Crystal, Space group, System, Method, Remark, Result
SiO2, P3121, "cleavage on the (11-20) plane, α-quartz structure, a corrugated cut whose sides interlock by 1.05 Å, with O outermost on both sides", r2SCAN meta-GGA, on a k-mesh that may miss the band edges, computed Eg with the two halves rigidly pulled apart by 1.05 Å 2.41 eV; computed Eg with the two halves rigidly pulled apart by 1.4 Å 1.18 eV; computed Eg with the two halves rigidly pulled apart by 1.9 Å 0.22 eV; computed Eg with the two halves rigidly pulled apart by 2.6 Å 0.42 eV; computed Eg with the two halves rigidly pulled apart by 3.6 Å 0.17 eV
amorphous-phase Al3O3N, -, "reaction Al-N + HCl → Al-Cl + H-N of one molecule with one Al-N bond, at a 1.89 Å scissile bond chosen as representative, where the attacked aluminum has 2 O and 2 N ligands and the leaving nitrogen binds 4 Al, its other bonds at 95°, 105° and 127° to this one", r2SCAN+rVV10, this method missed its lab check on reaction energies; a learned potential made the glass; other bonds change too; the search is unsure in glasses with a metal; the molecule falls apart with no barrier, G(products) − G(reactants) at 25 °C with each gas at 1 bar 2.52 eV; G(products) − G(reactants) at 400 °C with each gas at 1 bar 3.16 eV; G(products) − G(reactants) at 900 °C with each gas at 1 bar 3.98 eV
"gallium zinc oxide (amorphous, 1 Ga per 1 Zn)", -, "Zn atom (bonded to 4 O; 4.00 Å from the defect) at an O vacancy (charge 0; the missing O was bonded to 2 Ga and 1 Zn; nearest metals Ga at 1.5 Å, Ga at 1.6 Å, Zn at 2.3 Å, Zn at 3.3 Å and Ga at 3.6 Å)", LAK on r2SCAN geometries, such values missed their lab check; a learned potential made the glass, ⁶⁷Zn quadrupole coupling constant (C_Q) -22.1 MHz
isolated neutral Fe–Y diatomic system, -, "lowest state found, impact parameter b = 0, vs. Ecm", scalar-relativistic CCSD(T), "not checked against measurements; less sure, as one determinant describes the pair poorly", distance of closest approach at 10 eV 1.412 angstrom
CoSi, #198, "diffusion of interstitial bromine, migrating bromine ejects and replaces a lattice cobalt atom, exposed to Br2 at 1 bar, for a hypothetical dilute solution that forms no compound", PBEsol + harmonic transition-state theory on rescaled r2SCAN geometries and vibrations, "not checked against measurements; the small cell strains the interstitial, raising its energy; the small cell strains the saddle, raising its energy; one saddle of the network is mostly a move of host atoms, with an assumed prefactor; an unconverged hop may be higher", log10 permeability in atoms/(m·s) at 100 °C -135.1; log10 permeability in atoms/(m·s) at 400 °C -67.4; log10 permeability in atoms/(m·s) at 800 °C -36.0
Pt, #225, hydrogen interstitial at a coherent twin boundary (CTB) lying on (111), PBEsol on r2SCAN geometries, not checked against measurements, "E_seg at the most favorable fault site, negative for attraction to the fault -0.059 eV"
GaN, -, "Mo_Ga center, charge +1, spin 1, about C3v symmetry, nucleus: N with 4 Ga at 1.93 to 1.96 Å, 4.49 Å from the atom with the most spin, mean of 6 alike", HSE06 hybrid DFT, -, isotropic hyperfine parameter A_iso of ¹⁴N 0.47 MHz; axial part b of the ¹⁴N hyperfine interaction (A∥ = a_iso + 2b) 0.10 MHz; quadrupolar coupling constant CQ for nitrogen-14 -0.08 MHz; net spin within the atom's Voronoi cell 0.003 electrons; PAW-sphere p spin population of the atom 0.001 electrons
a-InGaZnO (In:Ga:Zn = 3:2:1), -, "Ga atom (bonded to 5 O; 2.93 Å from the defect) at interstitial H (charge -1; as H on metal; nearest metals In at 1.8 Å, Ga at 2.4 Å, Ga at 2.9 Å, In at 2.9 Å and Zn at 3.0 Å)", HSE06 on r2SCAN geometries, such values missed their lab check; a learned potential made the glass; usually not the lowest form at this charge, NQCC C_Q for Ga-71 13.0 MHz
one Bi atom on free-standing monolayer 1H-MoSe2 with O in place of one Se of the upper face, -, -, r2SCAN+rVV10, this method missed its lab check, "E_sheet + E_free atom − E_sheet+atom at the most stable site 0.51 eV; ETS − E_free atom for penetration through the sheet 4.87 eV; energy at the most stable site relative to bulk Bi 2.04 eV; transition-state energy of through-layer migration, bulk bismuth as reference 7.42 eV; relative energy of the deepest site (zero: adatom on pristine sheet) -0.18 eV; transition-state energy for passing through the sheet, relative to an adatom on the pristine sheet 5.20 eV"
a-Al2O3 functionalized with OH at 7.2 groups/nm², -, "C atom (bonded to H and 2 C; one of 5 alike) of intact adsorbed benzaldehyde, adsorbate coverage of 0.90 per nm²", HSE06 ΔSCF on r2SCAN+rVV10 geometries, "not checked against measurements; one small patch, and a learned potential made the glass; the surface is metastable, as it has a lower form; less sure, as electrons probably drifted into a level that the hole pulls down", "core-level C 1s binding-energy shift (relative to C bonded to H and 2 C in gaseous benzaldehyde, a mean over 5 such atoms) 0.00 eV"
gas-phase dissociative ionization e⁻ + Y(NH2)(NEtMe)2 → Y(NEtMe)2 + NH2⁺ + 2 e⁻, -, -, r2SCAN-D4//ωB97X-D3(BJ), not checked against measurements, reaction threshold energy from thermochemistry at 0 K 15.05 eV
SnZn2O4, #91, "Li_Zn center, lattice site of multiplicity 4 and Wyckoff letter a, bonded to 6 O, bond lengths averaging 2.12 Å", HSE06 hybrid DFT, the host's gap may be too narrow; not checked against measurements, (1+/1-) defect level above the top of the valence band 0.66 eV; (1+/1-) defect level below the bottom of the conduction band 2.65 eV